First-principles data

FeRhAu (No. 129) by r2SCAN (remark: doubtful: it relaxed to a cell whose proportions differ from the given one's by over 8%) => N(E) within ~0.2 eV of EF 0.542 states/eV per atom, spin polarization ratio near the Fermi energy -43.93 %, largest atomic spin magnetic moment 3.302 μ_B